Calculated properties

formula, symmetry, theory, result
YCu6O8I, Fm-3m, HSE06, theoretical energy gap 0.00 eV
ZnAlPS, Pmm2, r²SCAN+rVV10, average volume per atom 19.8 Å3/atom